Calculated properties

WC-type hafnium monosulfide by MS2 -> volume 16.9 Å³ per atom